{"compound": "Nb2TiC2 (110) surface", "space_group": "C2/c", "system": "8.9 Å slab", "method": "HSE06", "theoretical band gap [eV]": 0.00}
{"compound": "Zn2Pd8Sb (110) surface", "space_group": "C2/m", "system": "3.9 Å slab", "method": "HSE06", "work function [eV]": 4.68}
{"compound": "K2HgCl4", "space_group": "C2/m", "system": "(001) surface, 6.9 Å film", "method": "HSEsol", "theoretical band gap [eV]": 4.38}
{"compound": "RuRbF6", "system": "(11-20) thin film, roughly 8 Å in thickness, outermost F sites occupied by Br", "method": "HISS", "electron affinity [eV]": 5.88}
{"compound": "ZnRh2Mo", "space_group": "P4/mmm", "method": "PBEsol", "density of states within about 0.4 eV of the Fermi level [states/eV per atom]": 0.610}
{"compound": "GaIrFeHf (110) surface", "space_group": "F-43m", "system": "4.3 Å slab", "method": "r2SCAN+SOC", "density of states within about 0.2 eV of the Fermi level [states/eV per atom]": 0.720, "largest spin moment on one atom [μB]": 2.539, "largest orbital moment on one atom, in size [μB]": 0.060}
{"compound": "PdMg3 (11-20) surface", "space_group": "P63/mmc", "system": "4.6 Å slab", "method": "EAM (force field)", "surface energy [J/m2]": 0.44}
{"compound": "KRb2As", "space_group": "Cmcm", "method": "r2SCAN", "volume [Å³/atom]": 40.7}
{"compound": "NiAlS2", "space_group": "I-42d", "system": "(110) surface, 5.5 Å film", "method": "HSE06", "remark": "doubtful: it includes the strain energy of another functional's geometry", "surface energy [J/m2]": 0.37}
{"compound": "4H-PbI2", "system": "2D sheet, 1 monolayer", "method": "r2SCAN+rVV10", "ionization energy [eV]": 6.65}
{"compound": "Zn2Pu", "space_group": "Fd-3m", "measured": "a = 7.76 Å (Cu2Mg type, Pu-rich limit)", "method": "PBEsol", "lattice constant a [Å]": 7.536}
{"compound": "ordered Mg1.5Zn0.5SnO4", "space_group": "Imm2", "system": "neutral Zn_Mg (4-fold site), 28-atom simulation cell", "method": "HSE06", "theoretical widest gap near the Fermi level [eV]": 4.103, "theoretical gap between filled and empty levels [eV]": 4.103}
{"compound": "Cd6S4SeTe", "space_group": "P1", "method": "r2SCAN", "theoretical widest gap near the Fermi level [eV]": 0.760, "theoretical gap between filled and empty levels [eV]": 0.760}
{"compound": "SnV8 (101) surface", "space_group": "I4/mmm", "system": "11.5 Å slab", "method": "N12", "work function [eV]": 3.35}
{"compound": "Zn3Ni2IrLa3", "system": "(10-10) thin film, slab thickness of about 12 Å, indexed in the ordered cell, La atoms nearest the surface replaced with Ce", "method": "PBEsol", "work function [eV]": 2.96}
{"compound": "Pd7Co", "space_group": "Fm-3m", "method": "HSE06", "density of states within about 0.4 eV of the Fermi level [states/eV per atom]": 0.482, "spin polarisation near the Fermi level [%]": -64.05, "largest spin moment on one atom [μB]": 2.591}